{"formula": "zirconium nitride bromide (ZrNBr)", "case": "2D sheet, +2% in-plane biaxial strain", "xc": "RPBE", "hole effective mass (harmonic mean over directions) [m_e]": 1.879, "strain energy Es [meV/atom]": 8.259, "average in-plane stress σ2D (+ tensile, − compressive) [N/m]": 3.352}